1. KBiSSe(11$\bar{2}$0) slab (R3m, rhombohedral), 6.2 Å thick: HSE06 ionization potential 4.93 eV
2. MgCdTe$_2$(11$\bar{2}$0) slab (R3m, rhombohedral), 6.9 Å thick: HSE12 ionization potential 6.11 eV
3. Ge$_2$STe(010) slab (P2$_1$/m, monoclinic), 10.0 Å thick: r²SCAN ionization potential 5.04 eV
4. PbZnSeTe (P3m1, trigonal), 2D slab, 1-layer-thick film: LDA ionization potential 5.90 eV
5. CuRuBr$_6$ (C2/m, monoclinic), 2D slab, 1-layer-thick film: mBEEF ionization potential 6.83 eV
6. Ti$_3$Te, (111)-cut slab, approximately 7 Å thick, with Hf on the outermost Ti sites: HSEsol+SOC ionization potential 4.23 eV
7. Sr$_2$Ti$_2$AsSbOF$_2$(100) slab (I4mm, tetragonal), 8.1 Å thick: r²SCAN ionization potential 2.59 eV
8. Cs2KRhF6 (Fm-3m), (110) surface, 6.4 Å film: vdW-DF3-opt2 ionization potential 4.32 eV
9. MgCdS$_2$(010) slab (Pmmn, orthorhombic), 7.9 Å thick: r²SCAN ionization potential 5.53 eV
10. marrite (AgPbAsS$_3$), (001) face, 3.6 Å thick: PBEsol ionization potential 5.10 eV
11. CaZnO$_2$(001) slab (Pnma, orthorhombic), 16.0 Å thick: HISS ionization potential 7.52 eV
12. Sn2Si5C (Cm), (010) surface, 3.9 Å film: HISS (remark: doubtful: this k-mesh is coarse for a metal) ionization potential 5.12 eV
13. GaS$_2$ (P$\bar{1}$, triclinic), 2D slab, 2L: MGGAC ionization potential 5.58 eV
14. TaIrO$_4$(100) slab (C2/m, monoclinic), 5.9 Å thick: r2SCAN+D3(BJ)-ATM ionization potential 6.66 eV
15. BaAuSbTe3 (P21/m), (010) surface, 6.7 Å film: r²SCAN ionization potential 4.39 eV
16. MgSe$_2$(001) slab (C2/m, monoclinic), 9.7 Å thick: PBEsol ionization potential 5.72 eV
17. BeZnS$_2$(100) slab (Pna2$_1$, orthorhombic), 15.5 Å thick: LDA ionization potential 6.39 eV
18. tetragonal AlGaSrSe4 (P4/nbm), (101) face, 7.2 Å film: r2SCAN+rVV10 ionization potential 5.92 eV
19. RbMgAgTe$_2$(100) slab (I$\bar{4}$m2, tetragonal), 6.7 Å thick: LDA ionization potential 3.93 eV
20. Ga$_3$N$_2$P(11$\bar{2}$0) slab (P3m1, trigonal), 6.8 Å thick: HSE12 ionization potential 5.81 eV
21. Ca$_2$MnBr$_6$, neutral V$_{\mathrm{Ca}}$ in a sheet, 27-atom simulation cell: PBEsol ionization potential 6.33 eV
22. In$_5$N$_2$P$_3$(010) slab (Cm, monoclinic), 5.8 Å thick: r²SCAN ionization potential 5.32 eV
23. Pd$_2$SeS$_3$(100) slab (P2$_1$, monoclinic), 5.8 Å thick: HSE06 ionization potential 6.03 eV
24. CsNa$_2$TaS$_4$(100) slab (I$\bar{4}$2m, tetragonal), 14.4 Å thick: LDA ionization potential 6.05 eV
25. AgCuF$_6$(11$\bar{2}$0) slab (R$\bar{3}$, rhombohedral), 7.9 Å thick: PBEsol ionization potential 8.95 eV
26. MgCdSSe (Cm), (010) surface, 10.4 Å film: HSE06 ionization potential 6.65 eV
27. Fe$_2$P$_2$O$_7$(010) slab (C2/m, monoclinic), 8.0 Å thick: r2SCAN+rVV10 (remark: doubtful: the cells may differ in a second way, such as a distortion that only some of them made, so their differences needn't come from the stated change) ionization potential 4.25 eV
28. Ga$_2$BAs$_2$Sb(100) slab (Imm2, orthorhombic), 7.8 Å thick: HSEsol+SOC ionization potential 5.45 eV
29. Ga2SiSe (I-42d), (110) surface, 8.0 Å film: optPBE-vdW ionization potential 5.16 eV
30. Ge2Si10H3, sheet: HSE06 ionization potential 4.84 eV
31. KCaBrI$_2$(010) slab (P2$_1$/m, monoclinic), 9.1 Å thick: LDA ionization potential 5.98 eV
32. anatase-type ZrO$_2$(110) slab, 7.1 Å thick: HSE06@PBE ionization potential 7.11 eV